Simulation summary

r²SCAN run on non-crystalline InGaZnO4, O atom (bonded to 2 In and 2 Zn; 3.27 Å from the defect) at an O vacancy (charge +2; the missing O was bonded to 2 In, 1 Ga and 1 Zn; nearest metals Ga at 2.1 Å, In at 2.4 Å, Zn at 2.6 Å, In at 2.8 Å and Zn at 3.2 Å) (remark: such values missed their lab check; a learned potential made the glass; includes a lasting rearrangement of the glass) finished: quadrupole coupling C_Q of ¹⁷O = 2.13 MHz, field-gradient asymmetry η = 0.73